Computed values

According to DFT-LDA, C2H6Cl5SeTa (space group No. 36) (remark: doubtful: it includes the strain energy of another functional's geometry) has a formation energy of -0.74 eV/atom.
At the r2SCAN+D4 level, Ag2InGaSe4 (space group P-3m1) shows a formation energy of -0.36 eV/atom.
At the TM level, CrSn (space group No. 19) (remark: doubtful: it includes the strain energy of another functional's geometry) shows a formation energy of 0.23 eV/atom.
According to SCAN, PbSn2HgSe4 (space group No. 74) (Imma ordered phase, 62% dissimilar pairs) (remark: doubtful: it includes the strain energy of another functional's geometry) has a formation energy of -0.32 eV/atom.
At the r2SCAN+rVV10 level, MoVPt2Te8 (space group P2) (remark: doubtful) shows a formation energy of -0.34 eV/atom.
According to r2SCAN meta-GGA, CaTiCl6 (space group R-3) has a formation energy of -2.11 eV/atom.
According to DFT-LDA, SbSeCl (space group Cm) (remark: doubtful: it includes the strain energy of another functional's geometry) has a formation energy of -0.55 eV/atom.
According to PET-OMat-S (machine-learned potential), Rh2Au (space group No. 164) has a formation energy of 0.13 eV/atom.
According to MACE-MPA-0 (machine-learned potential), Hf2ZnNi3Al2 (space group No. 156) has a formation energy of -0.56 eV/atom.
At the PET-OMAD-S (machine-learned potential) level, Cd5S2Te3 (space group R-3m) shows a formation energy of -0.33 eV/atom.
At the r2SCAN meta-GGA level, Sr2RhH5 (space group No. 107) shows a formation energy of -0.67 eV/atom.
According to MACE-MPA-0 (machine-learned potential), ordered Ge0.25Sn0.75 (space group No. 59) has a formation energy of 0.04 eV/atom.
At the HSE06 hybrid DFT level, LaAu (space group No. 194) shows a formation energy of -0.70 eV/atom.
At the r2SCAN meta-GGA level, Al7As3Sb4 (space group No. 146) shows a formation energy of -0.40 eV/atom.
At the DFT (PBEsol) level, Au6GaBi (space group Pmm2) shows a formation energy of -0.02 eV/atom.
According to OFR2, AlB2N2P (space group P3m1) (remark: doubtful: it includes the strain energy of another functional's geometry) has a formation energy of -0.70 eV/atom.
At the WC level, SnCdS2 (space group No. 164) shows a formation energy of -0.45 eV/atom.
When SeO2 (P42/mbc) is measured, the formation enthalpy is -230 kJ/mol (298 K). According to optB88-vdW, SeO2 (space group I41/amd) has a formation energy of -0.24 eV/atom.
At the HSE06 hybrid DFT level, ZrMo2Se2Te4 (space group No. 156) (remark: doubtful: it includes the strain energy of another functional's geometry) shows a formation energy of -0.67 eV/atom.
According to r2SCAN meta-GGA, Pb4MgSe3Te2 (space group R-3m) has a formation energy of -0.71 eV/atom.
At the PET-OMat-S (machine-learned potential) level, ordered GeS0.2Se0.8 (space group No. 87) shows a formation energy of -0.20 eV/atom.
As measured, GeSe (Pnma) has a formation enthalpy of -50.3 kJ/mol (298.15 K, fluorine combustion calorimetry). At the SCAN+rVV10 level, GeSe (space group Pm-3m) shows a formation energy of 0.23 eV/atom.
At the PET-OMat-S (machine-learned potential) level, Cr6AgSe8 (space group R-3) shows a formation energy of -0.38 eV/atom.
According to mBEEF, As2Sb2Te3 (space group No. 166) (remark: doubtful: it includes the strain energy of another functional's geometry) has a formation energy of 0.01 eV/atom.